Within DFT-r2SCAN, Ti7WN8 (space group Fm-3m) is found to have a G of 190 GPa and a Young's modulus (Y) of 473 GPa.